Simulation summary

formula & method & remark & result \\
\hline
Nb(110) on Ta2C(0001) (anti-CdI2 structure) & r2SCAN+rVV10 & - & interfacial work of separation 5.42 J m-2; adhesion energy W$_{ad}$ (capped at twice the metal's surface energy) 4.96 J m-2; Young contact angle θ$_Y$ 0 deg; interfacial distance 2.44 angstrom \\
monoclinic TaTe$_2$ (20$\bar{1}$)/cubic PbSe (110) junction & r2SCAN+rVV10 & - & smallest cross-interface atomic separation 3.42 angstrom; interface dipole Δ 0.30 eV \\
film of Ta$_2$Co on InAlP$_2$ (001) & r2SCAN & - & interfacial energy per unit area (γ$_{int}$) 0.26 J m-2 \\
In$_{0.6875}$Al$_{0.25}$Ga$_{0.0625}$Sb/InAlSb (In fraction 0.9375) interface grown on In$_{0.5625}$Al$_{0.4375}$Sb(001) & HSE06+SOC & - & conduction band lineup (In$_{0.9375}$Al$_{0.0625}$Sb measured from In$_{0.6875}$Al$_{0.25}$Ga$_{0.0625}$Sb) -0.162 eV; valence band lineup (In$_{0.6875}$Al$_{0.25}$Ga$_{0.0625}$Sb measured from In$_{0.9375}$Al$_{0.0625}$Sb) -0.142 eV; calculated band gap of In$_{0.6875}$Al$_{0.25}$Ga$_{0.0625}$Sb 0.537 eV; calculated band gap of In$_{0.9375}$Al$_{0.0625}$Sb 0.232 eV \\
cubic ZrC (100)/rhombohedral GeTe (11$\bar{2}$0) junction & r2SCAN+rVV10 & this method failed a lab check: work of separation & interfacial work of separation 1.23 J m-2 \\
film of YIr on AlGaN$_2$ (10$\bar{1}$0) & r2SCAN & - & interfacial energy per unit area (γ$_{int}$) 0.03 J m-2 \\
β-(Al$_{0.25}$Ga$_{0.75}$)$_2$O$_3$/β-AlIn$_{0.25}$Ga$_{0.75}$O$_3$ interface grown on β-Ga$_2$O$_3$(010) & a dielectric-dependent hybrid+SOC & - & conduction band lineup (β-AlIn0.25Ga0.75O3 measured from β-(Al0.25Ga0.75)2O3) 0.150 eV; calculated band gap of β-(Al0.25Ga0.75)2O3 5.440 eV; calculated band gap of β-AlIn$_{0.25}$Ga$_{0.75}$O$_3$ 5.733 eV \\
AlGaP (Al fraction 0.625)/AlGaP (Al fraction 0.1875) interface grown on Al$_{0.1875}$Ga$_{0.8125}$P(001) & HSE06+SOC & - & conduction band lineup (Al$_{0.1875}$Ga$_{0.8125}$P measured from Al$_{0.625}$Ga$_{0.375}$P) 0.283 eV; valence band lineup (Al$_{0.625}$Ga$_{0.375}$P measured from Al$_{0.1875}$Ga$_{0.8125}$P) -0.255 eV; calculated band gap of Al$_{0.625}$Ga$_{0.375}$P 2.215 eV; calculated band gap of Al$_{0.1875}$Ga$_{0.8125}$P 2.242 eV \\
P63/mmc AlTi4N3(0001) on P-4m2 InGaP2(100) [zincblende (110)] & r2SCAN+rVV10 with HSE06 band edges & this method failed a lab check: a barrier's change between two metals on one substrate & electron injection barrier 0.62 eV; hole injection barrier 1.16 eV \\
film of largely disordered Tl on amorphous HfSiO$_4$, with 7 O/nm² at the interface & r2SCAN & a learned potential made the glass; this method failed its lab check & effective metal work function 4.860 eV \\
WB (112)–Cu (111) interface & r2SCAN+rVV10 & - & interfacial work of separation 3.42 J m-2; adhesion energy W$_{ad}$ (capped at twice the metal's surface energy) 3.42 J m-2; Young contact angle θ$_Y$ 32 deg; interfacial distance 1.71 angstrom \\
1L GaS in contact with Td-WTe$_2$ & r2SCAN+rVV10 & - & rigid work of separation 0.254 J m-2; interlayer distance 3.268 angstrom; WF of the contact 4.731 eV; sheet-induced vacuum level shift -0.018 eV \\
Sr-terminated SrHfO$_3$ (101)–Pt (111) interface & r2SCAN+rVV10 & - & interfacial distance 2.48 angstrom \\
film of Mg on AlGaN$_2$ (0001) & r2SCAN with HSE06 band edges & this method failed its lab check & electron injection barrier 0.52 eV; hole injection barrier 3.67 eV \\
film of crystalline TiN on amorphous HfSiO$_4$, with 4.5 O/nm² at the interface & r2SCAN & a learned potential made the glass & Φ$_m$,vac (separated metal slab) 5.654 eV \\
monoclinic TaAs$_2$ (10$\bar{1}$)/orthorhombic Ag$_2$SiO$_3$ (001) junction & r2SCAN+rVV10 & - & smallest cross-interface atomic separation 1.98 angstrom; interface dipole Δ 0.94 eV \\
film of YSb on H-terminated diamond (111) & r2SCAN & - & interfacial energy per unit area (γ$_{int}$) 0.35 J m-2 \\
Pd3Sn on Si(111) & r2SCAN with HSE06 band edges & this method failed its lab check & electron injection barrier 0.66 eV; hole injection barrier 0.46 eV \\
tetragonal TaO$_2$ (100)/orthorhombic Si$_2$CN$_4$ (100) junction & r2SCAN+rVV10 & this method failed a lab check: work of separation & interfacial work of separation 1.46 J m-2 \\
film of RhO$_2$ on GaN (0001) & r2SCAN & - & interfacial energy per unit area (γ$_{int}$) -1.45 J m-2 \\
BaO-terminated BaZrO$_3$ (001)–Ag (001) interface & r2SCAN+rVV10 & - & interfacial distance 2.70 angstrom \\
R3m InSe(0001) on I4/mmm Ba4As2O(001) & r2SCAN+rVV10 & - & interfacial work of separation 0.43 J m-2; smallest cross-interface atomic separation 3.46 angstrom; interface dipole Δ 1.57 eV \\
hexagonal GaN (0001)A/hexagonal BN (0001) junction & r2SCAN+rVV10 & - & interfacial work of separation 0.60 J m-2; smallest cross-interface atomic separation 1.58 angstrom; interface dipole Δ -0.47 eV \\
P-1 HfZrO4(001) [baddeleyite (001)] on Pnma Sr3SiO(010) & r2SCAN+rVV10 & - & interfacial work of separation 1.42 J m-2; smallest cross-interface atomic separation 1.99 angstrom; interface dipole Δ 1.40 eV \\